We ran r2SCAN+rVV10 on the reaction Si-H + H2S → Si-SH + H2 of one molecule with one Si-H bond in amorphous SiC:H dielectric whose H atomic fraction is 42% (represented by Si₄₀C₄₄H₆₀) (at one 1.49 Å bond picked as typical, with the attacked Si bonded to 2 H and 2 C, and the leaving H to 1 Si, in the product) (remark: the glass is a bond-switching model) and found that its Bader charge of the attacked Si is 2.70 e and its Bader charge of the molecule's S is -0.66 e.
We ran r2SCAN+rVV10 on the reaction Si-C + CH3OH → Si-OCH3 + H-C of one molecule with one Si-C bond in a-SiBCN (8 at.% H, Si₂₈B₂₄N₅₄C₈H₁₀ supercell) (pre-reaction complex at one 1.93 Å Si–C bond chosen for a low-energy transition state, attacked Si bonded to 3 N and 1 C, leaving C bonded to 2 B and 2 Si at 95°, 112° and 129° to that bond) (remark: the glass is a bond-switching model) and found that its Bader charge of the attacked Si is 2.98 e, its Bader charge of the leaving C is -2.48 e, its Bader charge of the molecule's O is -1.33 e and its Bader charge of the transferred H is 0.65 e.
We ran r2SCAN+rVV10 on the reaction Si-CH3 + H2S → Si-SH + CH4 of one molecule with one Si-CH3 bond in OSG network (SiCOH) of composition Si₂₂C₂₂O₃₃H₆₆ with as many CH3 groups as silicon atoms (in the product state for a single 1.84 Å bond selected for its low transition-state energy, attacked Si coordinated by 3 O and 1 C, leaving C by 3 H and 1 Si at 111°, 111° and 112° to that bond) (remark: the glass is a bond-switching model) and found that its Bader charge of the attacked Si is 3.12 e and its Bader charge of the molecule's S is -0.69 e.
When the reaction Si-O + NH3 → Si-NH2 + H-O of one molecule with one Si-O bond in Si₃₀B₈O₇₂ model of borosilicate glass with four B for every 15 Si (one typical site, d(Si–O) = 1.61 Å, ∠Si–O–Si = 153°, attacked Si coordination 4 O, leaving O coordination 2 Si, molecule not yet present) is calculated with r2SCAN+rVV10 (remark: the glass is a bond-switching model), the Bader charge of the attacked Si is 3.28 e and the Bader charge of the leaving O is -1.63 e.
We ran r2SCAN+rVV10 on the reaction Si-O + H2S → Si-SH + H-O of one molecule with one Si-O bond in amorphous Si2N2O (at one 1.63 Å bond picked for a low transition state, with the attacked Si bonded to 3 O and 1 N, and the leaving O to 2 Si at an angle of 122° to the bond, at the transition state) (remark: a learned potential made the glass; the attacked bond doesn't fully break) and found that its Bader charge of the attacked Si is 3.11 e, its Bader charge of the leaving O is -1.54 e, its Bader charge of the molecule's S is -0.46 e and its Bader charge of the transferred H is 0.46 e.
When the reaction Si-O + HCl → Si-Cl + H-O of one molecule with one Si-O bond in borophosphosilicate glass with a 3:2:14 molar ratio of boron to phosphorus to silicon (model composition Si₂₈B₆P₄O₇₅) (initial state with the molecule next to one representative site: d(Si–O) = 1.6 Å, ∠Si–O–Si = 138°, attacked Si neighbors 4 O, leaving O neighbors 2 Si) is calculated with r2SCAN+rVV10 (remark: the glass is a bond-switching model), the Bader charge of the attacked Si is 3.26 e, the Bader charge of the leaving O is -1.63 e, the Bader charge of the molecule's Cl is -0.36 e and the Bader charge of the transferred H is 0.36 e.
We ran r2SCAN+rVV10 on the reaction Si-O + HBr → Si-Br + H-O of one molecule with one Si-O bond in non-crystalline Hf₂Si₂O₅N₂ (at one 1.68 Å bond picked as typical, with the attacked Si bonded to 2 O and 2 N, and the leaving O to 1 Si and 2 Hf at angles of 92° and 127° to the bond, before the molecule comes) (remark: a learned potential made the glass) and found that its Bader charge of the attacked Si is 3.15 e and its Bader charge of the leaving O is -1.49 e.
We ran r2SCAN+rVV10 on the reaction Si-O + CH3OH → Si-OCH3 + H-O of one molecule with one Si-O bond in porous organosilicate glass (SiCOH) with two methyl groups to three Si (modelled as Si27C18O45H54) (at one 1.61 Å bond picked as typical, with the attacked Si bonded to 4 O, and the leaving O to 2 Si at an angle of 143° to the bond, with the molecule beside it, before it reacts) (remark: the glass is a bond-switching model) and found that its Bader charge of the attacked Si is 3.27 e, its Bader charge of the leaving O is -1.64 e, its Bader charge of the molecule's O is -1.19 e and its Bader charge of the transferred H is 0.62 e.